Computed values

HSEsol predicts that rhombohedral germanium telluride(11-20) surface (4.2 Å slab) has an E_vac − E_CBM of 4.0 eV. Measurements on GeTe (R3m) find an electron affinity of 4.2 eV (2e+20 carriers per cm³, from Al-Al2O3-GeTe junction, tunnelling). SCAN gives a neutral Te vacancy defect (site 6 of 6) in a sheet of BiSb₃Te₆ (supercell of 20 atoms) (remark: doubtful) an E_vac − E_CBM of 4.4 eV. PBE+D3(BJ) predicts that an atomically thin sheet of C₂CuN₂S₂ in P-1, triclinic (1-layer-thick film) (remark: not the ground state) has an E_vac − E_CBM of 5.8 eV. r2SCAN+D3(BJ) gives a slab model of the (110) surface of cadmium selenide (CdSe) (ca. 9 Å thick, outermost selenium exchanged for tellurium) an E_vac − E_CBM of 3.8 eV.